Compound, Symmetry, Case, Theory, Remark, Result
trigonal C₂NbMo₃, #164, -, PET-MAD-S 1.6 (machine-learned potential), -, elastic Debye temperature 489.4 K
tetragonal Co₂MnAl, #123, -, HSE12s, -, density of states within about 0.2 eV of the Fermi level 0.294 states/eV per atom; spin polarisation near the Fermi level -15.77 %; largest spin moment on one atom 4.308 μB
layered lithium chromite, #166, -, SOGGA11, -, net moment 0.8 μB per atom
tetragonal Rh₃Pt₃Au₂Zn₄, #139, [001] axis strained uniaxially by -2.4%, DFT-r2SCAN, -, theoretical band gap 0.0 eV
K2Na2SeTe, P4mm, -, SCAN, -, volume 31 Å³ per atom
trigonal Ta₂Hf₃VC₃, #156, -, DFT-r2SCAN, -, density 12.53 g/cm³; mean distance to the nearest neighbour 2.197 Å; lattice constant a 3.155 Å; lattice constant c 15.14 Å; mean distance from the Hf site to its 3 nearest neighbours 2.256 Å
tetragonal Y₃Au₂In, #123, biaxially strained by +2% in the (100) plane, DFT-r2SCAN, -, lowest optical phonon at the zone centre (negative if imaginary) 41.83 cm⁻¹
tetragonal ordered PtSe₀.₇₅S₀.₂₅, #121, -, PET-OMAD-S (machine-learned potential), -, shear modulus (Hill average) 20.67 GPa; Young's modulus (Hill average) 58.33 GPa; highest zone-centre vibration of the computed cell 376.3 cm⁻¹; Poisson's ratio (Hill average) 0.411
tetragonal V₂MoRu, #123, -, DFT (LDA), -, energy of formation -0.2 eV per atom
monoclinic VB₄, #12, -, TPSS, -, density of states within about 0.4 eV of the Fermi level 0.317 states/eV per atom
cubic BaSi₂ (barium silicide), #212, "(111) plane strained biaxially by +2%, remaining dimensions unchanged", SG4, -, lowest optical phonon at the zone centre (negative if imaginary) 53.21 cm⁻¹
rhombohedral MoV₂S₆, #148, [112̄0] axis strained uniaxially by +2.4%, r2SCAN+rVV10, without LO-TO splitting, top optical phonon 437 cm⁻¹
GeSiO4, Cmmm, +1.5% shear strain between [001] and [100], LAK, -, theoretical smallest direct gap 4.006 eV
hexagonal BaMg₃S₄, #194, -, BEEF-vdW, -, volume 21 Å³ per atom
LiNaCl2, I-42d, -, SevenNet-l3i5+D3(BJ) (machine-learned potential), without LO-TO splitting, top optical phonon 382 cm⁻¹
cubic Na₃TeO₄Cl, #215, -, DFT-r2SCAN, doubtful: two programs disagree under PBEsol, mean electron mass 0.56 electron masses
rhombohedral HfTeHBr, #160, -, rVV10, -, mean electron mass 0.51 electron masses
rhombohedral B₄PBiSb₂, #160, -, N12, -, elastic constant C33 264.6 GPa; elastic constant C44 79.86 GPa; Poisson's ratio (Hill average) 0.176; longitudinal speed of sound in a polycrystal 5.867 km/s; transverse speed of sound in a polycrystal 3.678 km/s; elastic Debye temperature 472.0 K
rhombohedral Si₅C₃, #160, [0001] axis strained uniaxially by +1%, DFT-r2SCAN, -, lowest optical phonon at the zone centre (negative if imaginary) 109.2 cm⁻¹
tetragonal AgPt₂Zn, #119, -, DFT-HSE06, without LO-TO splitting, top optical phonon 186 cm⁻¹
monoclinic Cd₂HgZnSe₄, #8, "(001) plane strained biaxially by +1.6%, remaining dimensions unchanged", DFT-HSE06, without LO-TO splitting, top optical phonon 189 cm⁻¹
rhombohedral BeHgMg₂S₄, #160, -, DFT-PBEsol, without LO-TO splitting, top optical phonon 592 cm⁻¹
hexagonal Hf₄RuAlC₂, #187, -, DFT-PBEsol, -, resistivity at 300 K 64 μΩ cm
orthorhombic BaMgS₂, #63, -, evGW0@r2SCAN, -, theoretical smallest direct gap 4.058 eV